Simulation summary

At the MACE-MPA-0 (machine-learned potential) level, Al$_{2}$InGa$_{3}$Sb$_{6}$ in P31m, #157 shows a bulk modulus K of 49 GPa.
At the r²SCAN level, a sulfur dopant on a tellurium site (6-fold site) in Sn$_{2}$GeSeTe$_{2}$ in P3m1, #156 (substitution level 1/8) shows a lattice constant a of 4.259 Å, a lattice parameter c of 11.20 Å, an average distance from the dopant site to its 6 nearest neighbors of 3.110 Å and a ΔV$_{atom}$/V$_{atom}$ of -1.491 %.
At the PBE+rVV10L level, an ultrathin sheet of ordered SnS$_{0.5}$Se$_{0.5}$ in P2$_{1}$/m, #11 (2-layer) shows an energy of cleavage of 0.47 J/m2.
At the PBEsol level, a neutral indium vacancy in ordered In$_{0.5}$Al$_{0.5}$SnO$_{3}$ in R3, #146 (periodic cell with 40 atoms) shows an average displacement of first-nearest-neighbor atoms away from the defect site of 0.118 Å and a maximum host-atom displacement of 0.747 Å.